Simulation summary

the O-site Cl dopant in a-InGaZnO4 (at an O position whose bonds measured 1.89 and 1.89 Å to Ga and 2.20 Å to In before the defect was introduced) was studied in r2SCAN (remark: a learned potential made the glass; not checked against measurements; one site in one model), where its E_CBM - E(+/-) equals -0.92 eV.